Computed values

Within collision-limit rate theory on r2SCAN-D4//ωB97X-D3(BJ), the protolytic elimination of HF from Ti(NH<sub>2</sub>)<sub>2</sub>F<sub>2</sub> + NH<sub>3</sub> to form Ti(NH<sub>2</sub>)<sub>3</sub>F in the gas phase (remark: the same calculation in ωB97M-V missed its lab check on rates; no saddle was found, and the real rate may be far lower) is found to have a log10 of an upper bound on the high-pressure-limit rate coefficient in cm³ molecule⁻¹ s⁻¹ at 100 °C of -25.4, a log10 of an upper bound on the high-pressure-limit rate coefficient in cm³ molecule⁻¹ s⁻¹ at 200 °C of -22.0, a log10 of an upper bound on the high-pressure-limit rate coefficient in cm³ molecule⁻¹ s⁻¹ at 300 °C of -19.8 and a log10 of an upper bound on the high-pressure-limit rate coefficient in cm³ molecule⁻¹ s⁻¹ at 400 °C of -18.2.
Within collision theory for hard spheres 5 Å across, the vapor-phase conversion of TaI<sub>5</sub> and GeH<sub>3</sub> into TaI<sub>4</sub> and GeH<sub>3</sub>I by an abstraction mechanism (remark: not checked against measurements; no saddle was found, and the real rate may be far lower) is found to have a log10 of an upper bound on the high-pressure-limit rate coefficient in cm³ molecule⁻¹ s⁻¹ at 100 °C of -9.6, a log10 of an upper bound on the high-pressure-limit rate coefficient in cm³ molecule⁻¹ s⁻¹ at 200 °C of -9.5, a log10 of an upper bound on the high-pressure-limit rate coefficient in cm³ molecule⁻¹ s⁻¹ at 300 °C of -9.5 and a log10 of an upper bound on the high-pressure-limit rate coefficient in cm³ molecule⁻¹ s⁻¹ at 400 °C of -9.4.